We ran LDA on BiNiO3 (bismuth nickel oxide) [P4mm] (at 6 GPa) and found that its volume is 10.5 Å³ per atom.
We ran MACE-MPA-0 (machine-learned potential) on Ag2LiScBr6 [Fm-3m] (at 6 GPa) and found that its volume is 24.4 Å³ per atom.